First-principles data

With r²SCAN+rVV10 on rescaled r²SCAN geometries, we obtain for F diffusing interstitially in Ti5Si3 (space group P6_3/mcm, No. 193) (remark: not checked against measurements) a migration barrier for diffusion along [001] (without zero-point energy) of 1.93 eV and a migration barrier for diffusion along [001] (with zero-point energy from r2SCAN) of 1.93 eV.